Within HSE06 hybrid DFT, a (100)-oriented surface of Cs2PdHgCl6 in #139 (3.7 Å slab) is found to have a surface energy γ of 0.16 J/m2.
A (100)-oriented surface of Cs2AgAuCl2Br4 in #139 (3.8 Å slab) was studied in GGA-PBEsol, where its surface energy γ equals 0.16 J/m2.
A (11-20)-oriented surface of In3GaP2Sb2 in #160 (6.5 Å slab) was studied in DFT-LDA (remark: doubtful: it includes the strain energy of another functional's geometry), where its surface energy γ equals 0.64 J/m2.
Within HSE06 hybrid DFT, the (010) surface of Rb2CaZn2S4 in C2/m (7.9 Å film) is found to have a surface energy γ of 0.55 J/m2.